Calculated properties

transition-state theory on HSE06-D3(BJ)//r2SCAN+rVV10 with a CCSD(T) cluster correction run on α-cristobalite SiO2(101) with 4.9 single silanols per nm², reaction O-H* + SiMe3(NHSiMe3) → O-SiMe2(NHSiMe3)* + CH4 (first ligand exchange), 1.63 nm² cell (remark: r2SCAN+rVV10 missed its lab check on barriers) finished: log10 of the rate constant of crossing the barrier in s⁻¹ (from the adsorbed state, 100 °C) = -14.6, log10 of the rate constant of crossing the barrier in s⁻¹ (from the adsorbed state, 200 °C) = -9.0, log10 of the rate constant of crossing the barrier in s⁻¹ (from the adsorbed state, 300 °C) = -5.3, log10 of the rate constant of crossing the barrier in s⁻¹ (from the adsorbed state, 400 °C) = -2.8
transition-state theory on r2SCAN+rVV10 run on Cl-terminated Si(001)-(2×1) except at the reaction site, reaction SiH4(g) → SiH3* + H* (dissociative adsorption) at the two atoms of one dimer (bare Si and bare Si), 2.36 nm² surface cell (remark: this method missed its lab check on barriers) finished: log10 of the rate constant of crossing the barrier in s⁻¹ (from the adsorbed state, 800 °C) = 11.3, log10 of the rate constant of crossing the barrier in s⁻¹ (from the adsorbed state, 1000 °C) = 11.4
transition-state theory on RPBE//r2SCAN+rVV10 run on clean GaN:Al (10-10) (one Al on the closest like outermost-layer site not bonded to the site of interest), reaction NH3(g) → NH2* + H* (dissociative adsorption; NH2 goes to the Ga atom and H to the N atom) at two bonded surface atoms (bare Ga and bare N), 1.32 nm² surface cell (remark: r2SCAN+rVV10 missed its lab check on barriers; a higher saddle may lie on the way; the adsorbed state is at another site) finished: log10 of the rate constant of crossing the barrier in s⁻¹ (from the adsorbed state, 700 °C) = 7.8, log10 of the rate constant of crossing the barrier in s⁻¹ (from the adsorbed state, 900 °C) = 8.7, log10 of the rate constant of crossing the barrier in s⁻¹ (from the adsorbed state, 1100 °C) = 9.4
transition-state theory on r2SCAN+rVV10 run on H-terminated Si(001)-(2×1) with one Ge atom in the nearest equivalent surface site not bonded to the reaction site, reaction H* + H* → H2(g) (recombinative desorption) at neighbouring atoms of two dimers in one row (Si-H and Si-H), 2.36 nm² surface cell (remark: this method missed its lab check on barriers) finished: log10 of the rate constant of crossing the barrier in s⁻¹ (400 °C) = -3.1, log10 of the rate constant of crossing the barrier in s⁻¹ (600 °C) = 0.9, log10 of the rate constant of crossing the barrier in s⁻¹ (800 °C) = 3.4, log10 of the rate constant of crossing the barrier in s⁻¹ (1000 °C) = 5.1
transition-state theory on rev-vdW-DF2//r2SCAN+rVV10 run on uncovered β-Si3N4(0001), reaction HfCl3* → HfCl2* + Cl* (further dissociation; following HfCl4 → HfCl3* + Cl*; the grafted Hf is bonded to three N of the surface), 1.50 nm² surface cell (remark: not checked against measurements) finished: log10 of the rate constant of crossing the barrier in s⁻¹ (100 °C) = 3.0, log10 of the rate constant of crossing the barrier in s⁻¹ (200 °C) = 5.0, log10 of the rate constant of crossing the barrier in s⁻¹ (300 °C) = 6.4, log10 of the rate constant of crossing the barrier in s⁻¹ (400 °C) = 7.3
transition-state theory on ωB97M-V//r2SCAN+rVV10 run on hydrogen-terminated GaN(0001) surface, reaction Mg(C5H5)2(g) + H* → MgC5H5* + C5H6(g) (exchange with a surface group; the molecule's C atom bonds to the surface group's H atom, and the rest of the molecule stays on the surface) at a surface Ga atom, θ_H = 0.75 ML, cell area 1.05 nm² (remark: not checked against measurements; crowded by its periodic images; other bonds change too; the products lie above the transition state) finished: log10 of the rate constant of crossing the barrier in s⁻¹ (from the adsorbed state, 700 °C) = 4.2, log10 of the rate constant of crossing the barrier in s⁻¹ (from the adsorbed state, 900 °C) = 5.6, log10 of the rate constant of crossing the barrier in s⁻¹ (from the adsorbed state, 1100 °C) = 6.6
transition-state theory on r2SCAN+rVV10 run on hydroxylated m-HfO2(-111) with 2.3 terminal and 2.3 bridging OH groups per nm², reaction O-H* + AlEt3 → O-AlEt2* + C2H6 (first ligand exchange), 1.31 nm² surface cell (remark: this method missed its lab check on barriers; other bonds change too) finished: log10 of the rate constant of crossing the barrier in s⁻¹ (from the adsorbed state, 100 °C) = 7.5, log10 of the rate constant of crossing the barrier in s⁻¹ (from the adsorbed state, 200 °C) = 8.5, log10 of the rate constant of crossing the barrier in s⁻¹ (from the adsorbed state, 300 °C) = 9.2, log10 of the rate constant of crossing the barrier in s⁻¹ (from the adsorbed state, 400 °C) = 9.7
transition-state theory on r2SCAN+rVV10 run on hydrogen-covered germanium (111) surface, reaction Cl(g) + H* → HCl(g) (abstraction by a radical) at a surface Ge atom, 1.25 nm² surface cell (remark: this method missed its lab check on barriers) finished: log10 of the rate constant of crossing the barrier in s⁻¹ (from the adsorbed state, 300 °C) = 10.4, log10 of the rate constant of crossing the barrier in s⁻¹ (from the adsorbed state, 400 °C) = 10.9, log10 of the rate constant of crossing the barrier in s⁻¹ (from the adsorbed state, 500 °C) = 11.2
transition-state theory on ωB97M-V//r2SCAN+rVV10 run on (0001)-oriented α-Al2O3 with a hydroxylated surface, 15.3 bridge-bonded OH per nm², reaction O-H* + O-AlEt2* → (O)2AlEt* + C2H6 (later ligand exchange; following O-H* + AlEt3 → O-AlEt2* + C2H6; the grafted Al is bonded to one O and one OH of the surface), 1.37 nm² surface cell (remark: r2SCAN+rVV10 missed its lab check on barriers) finished: log10 of the rate constant of crossing the barrier in s⁻¹ (100 °C) = 2.8, log10 of the rate constant of crossing the barrier in s⁻¹ (200 °C) = 5.0, log10 of the rate constant of crossing the barrier in s⁻¹ (300 °C) = 6.5, log10 of the rate constant of crossing the barrier in s⁻¹ (400 °C) = 7.5
transition-state theory on r2SCAN+rVV10 run on (0001) surface of titanium carrying 0.8 I per nm² on the terrace, etch step *TiI + *I → TiI2(g) (the Ti is an adatom, and takes I from the terrace), 1.19 nm² surface cell (remark: not checked against measurements; r2SCAN+rVV10's magnetism here may be an artefact; the products lie above the transition state; the saddle may be that of another motion) finished: log10 of the rate constant of crossing the barrier in s⁻¹ (25 °C) = 10.6, log10 of the rate constant of crossing the barrier in s⁻¹ (250 °C) = 11.3, log10 of the rate constant of crossing the barrier in s⁻¹ (600 °C) = 11.7
transition-state theory on r2SCAN+rVV10 run on hydroxylated anatase TiO2(001), with 4.7 terminal OH per nm², reaction O-H* + O-TiCl3* → (O)2TiCl2* + HCl (later ligand exchange; following O-H* + TiCl4 → O-TiCl3* + HCl; the grafted Ti is bonded to one O and one OH of the surface), 1.28 nm² cell (remark: this method missed its lab check on barriers) finished: log10 of the rate constant of crossing the barrier in s⁻¹ (100 °C) = 7.4, log10 of the rate constant of crossing the barrier in s⁻¹ (200 °C) = 8.6, log10 of the rate constant of crossing the barrier in s⁻¹ (300 °C) = 9.3, log10 of the rate constant of crossing the barrier in s⁻¹ (400 °C) = 9.9
transition-state theory on r2SCAN+rVV10 run on clean Si(001)-(2×1) with one subsurface Ga atom just below the reaction site, reaction PH3(g) → PH2* + H* (dissociative adsorption) at the two atoms of one dimer (bare Si and bare Si), 2.36 nm² surface cell (remark: this method missed its lab check on barriers; the adsorbed state is at another site) finished: log10 of the rate constant of crossing the barrier in s⁻¹ (from the adsorbed state, 400 °C) = 7.5, log10 of the rate constant of crossing the barrier in s⁻¹ (from the adsorbed state, 600 °C) = 8.6, log10 of the rate constant of crossing the barrier in s⁻¹ (from the adsorbed state, 800 °C) = 9.3, log10 of the rate constant of crossing the barrier in s⁻¹ (from the adsorbed state, 1000 °C) = 9.8
transition-state theory on rev-vdW-DF2//r2SCAN+rVV10 run on Ru(0001)-(2×2)-O surface (0.25 ML, hcp sites), reaction Pt(MeCp)Me3 → C9H15Pt* + H* (dissociative adsorption), 1.01 nm² surface cell (remark: r2SCAN+rVV10 missed its lab check on barriers) finished: log10 of the rate constant of crossing the barrier in s⁻¹ (from the adsorbed state, 100 °C) = 1.5, log10 of the rate constant of crossing the barrier in s⁻¹ (from the adsorbed state, 200 °C) = 3.8, log10 of the rate constant of crossing the barrier in s⁻¹ (from the adsorbed state, 300 °C) = 5.3, log10 of the rate constant of crossing the barrier in s⁻¹ (from the adsorbed state, 400 °C) = 6.4
transition-state theory on HSE06-D3(BJ)//r2SCAN+rVV10 run on clean AlN(10-10), reaction Zn (adatom) + Al (top layer) → Zn (top layer) + Al (adatom) (an adatom's exchange into the top layer), 1.23 nm² cell (remark: not checked against measurements) finished: log10 of the rate constant of crossing the barrier in s⁻¹ (1100 °C) = 4.5, log10 of the rate constant of crossing the barrier in s⁻¹ (1350 °C) = 5.8, log10 of the rate constant of crossing the barrier in s⁻¹ (1600 °C) = 6.8
transition-state theory on HSE06-D3(BJ)//r2SCAN+rVV10 run on otherwise H-covered (0001) surface of 4H-SiC, reaction SiH3* → SiH2* + H* (decomposition of an adsorbed fragment; the group's H moves to a surface Si atom that is two bonds from its site) at two neighbouring top atoms (Si-SiH3 and bare Si), 0.98 nm² surface cell (remark: r2SCAN+rVV10 missed its lab check on barriers) finished: log10 of the rate constant of crossing the barrier in s⁻¹ (1100 °C) = 11.5, log10 of the rate constant of crossing the barrier in s⁻¹ (1350 °C) = 11.7, log10 of the rate constant of crossing the barrier in s⁻¹ (1600 °C) = 11.9
transition-state theory on HSE06-D3(BJ)//r2SCAN+rVV10 run on (10-10)-oriented AlN with one Al–NH2 bond per surface Al and one N–H bond per surface N, etch step *Al + *NH2 + HF(g) + H2O(g) → *Al-F + H2O(g) + NH3(g) (HF turning NH2 into NH3, with H2O as the proton's relay), 0.93 nm² surface cell (remark: not checked against measurements) finished: log10 of the rate constant of crossing the barrier in s⁻¹ (from an intermediate, 25 °C) = 5.2, log10 of the rate constant of crossing the barrier in s⁻¹ (from an intermediate, 250 °C) = 8.5, log10 of the rate constant of crossing the barrier in s⁻¹ (from an intermediate, 600 °C) = 10.2
transition-state theory on rev-vdW-DF2//r2SCAN+rVV10 run on otherwise clean Ge(001)-2×1, reaction SiH2* → SiH* + H* (decomposition of an adsorbed fragment; the group's H moves to a surface Ge atom that is two bonds from its site) bridging the two atoms of one dimer (Ge and Ge), 2.56 nm² cell (remark: r2SCAN+rVV10 missed its lab check on barriers) finished: log10 of the rate constant of crossing the barrier in s⁻¹ (300 °C) = 3.4, log10 of the rate constant of crossing the barrier in s⁻¹ (400 °C) = 4.8, log10 of the rate constant of crossing the barrier in s⁻¹ (500 °C) = 5.9
transition-state theory on rev-vdW-DF2//r2SCAN+rVV10 run on (0001) surface of rhenium carrying 1.0 F per nm² on the terrace, etch step *ReO3 + *F → ReO3F(g) (the Re is an adatom, and takes F from the terrace), 1.05 nm² surface cell (remark: not checked against measurements; the products lie above the transition state) finished: log10 of the rate constant of crossing the barrier in s⁻¹ (25 °C) = -0.7, log10 of the rate constant of crossing the barrier in s⁻¹ (250 °C) = 5.2, log10 of the rate constant of crossing the barrier in s⁻¹ (600 °C) = 8.3
transition-state theory on RPBE//r2SCAN+rVV10 run on (110) surface of tungsten carrying 3.5 Cl per nm² on the terrace, etch step *WOCl2 + *Cl → WOCl3(g) (the W is an adatom, and takes Cl from the terrace), 1.13 nm² surface cell (remark: not checked against measurements; a higher saddle may lie on the way; the products lie above the transition state) finished: log10 of the rate constant of crossing the barrier in s⁻¹ (25 °C) = 1.0, log10 of the rate constant of crossing the barrier in s⁻¹ (250 °C) = 5.8, log10 of the rate constant of crossing the barrier in s⁻¹ (600 °C) = 8.4
transition-state theory on r2SCAN+rVV10 run on clean InAs(110), reaction Sn (adatom) + In (top layer) → Sn (top layer) + In (adatom) (an adatom's exchange into the top layer), 1.57 nm² cell (remark: not checked against measurements) finished: log10 of the rate constant of crossing the barrier in s⁻¹ (400 °C) = 5.9, log10 of the rate constant of crossing the barrier in s⁻¹ (550 °C) = 7.0, log10 of the rate constant of crossing the barrier in s⁻¹ (700 °C) = 7.8
transition-state theory on rev-vdW-DF2//r2SCAN+rVV10 run on amorphous Si2N2O with surface concentrations [NH2] = 1.7 nm⁻², [OH] = 3.4 nm⁻² and [NH] = 3.4 nm⁻², etch step (*N)(*O)2Si(NH2) + HF(g) + H2O(g) → (*N)(*O)2SiF + H2O(g) + NH3(g) (HF replacing NH2, with H2O as the proton's relay), central Si with r(Si–O) = 1.63, 1.64 Å and r(Si–N) = 1.71, 1.72 Å before reaction, scissile bond 1.71 Å, A_cell = 1.18 nm² (remark: r2SCAN+rVV10 missed its lab check on barriers; its edge-sharing tetrahedra may be unusually reactive; one patch of a glass that a learned potential made; one site of one small amorphous model; the products lie above the transition state; the surface is metastable, as it has a lower form) finished: log10 of the rate constant of crossing the barrier in s⁻¹ (from the adsorbed state, 25 °C) = 5.3, log10 of the rate constant of crossing the barrier in s⁻¹ (from the adsorbed state, 250 °C) = 8.2, log10 of the rate constant of crossing the barrier in s⁻¹ (from the adsorbed state, 600 °C) = 9.6
transition-state theory on rev-vdW-DF2//r2SCAN+rVV10 run on otherwise uncovered Si(001)-2×1 surface, one Sb atom buried just below the reacting site, reaction H* + H* → H2(g) (recombinative desorption) at neighbouring atoms of two dimers in one row (Si-H and Si-H), 2.36 nm² surface cell (remark: r2SCAN+rVV10 missed its lab check on barriers) finished: log10 of the rate constant of crossing the barrier in s⁻¹ (400 °C) = 0.1, log10 of the rate constant of crossing the barrier in s⁻¹ (600 °C) = 3.3, log10 of the rate constant of crossing the barrier in s⁻¹ (800 °C) = 5.4, log10 of the rate constant of crossing the barrier in s⁻¹ (1000 °C) = 6.7
transition-state theory on RPBE//r2SCAN+rVV10 run on α-AlF3(01-12) at the hexacoordinated surface site, ligand transfer F* + Hacac → acac* + HF, which hands acac to a top Al atom (originally bonded to 6 F), 1.92 nm² surface cell (remark: r2SCAN+rVV10 missed its lab check on barriers; a lower path may exist; the barrier may be largely the molecule's release from another site) finished: log10 of the rate constant of crossing the barrier in s⁻¹ (from the adsorbed state, 150 °C) = -14.9, log10 of the rate constant of crossing the barrier in s⁻¹ (from the adsorbed state, 250 °C) = -9.7, log10 of the rate constant of crossing the barrier in s⁻¹ (from the adsorbed state, 350 °C) = -6.1
transition-state theory on r2SCAN+rVV10 run on H-covered InN(0001), reaction Mg(C5H5)2(g) + H* → MgC5H5* + C5H6(g) (exchange with a surface group; the molecule's C atom bonds to the surface group's H atom, and the rest of the molecule stays on the surface) at a surface In atom, H on three top atoms in four, 1.30 nm² cell (remark: not checked against measurements) finished: log10 of the rate constant of crossing the barrier in s⁻¹ (from an intermediate, 400 °C) = 4.2, log10 of the rate constant of crossing the barrier in s⁻¹ (from an intermediate, 550 °C) = 5.9, log10 of the rate constant of crossing the barrier in s⁻¹ (from an intermediate, 700 °C) = 7.1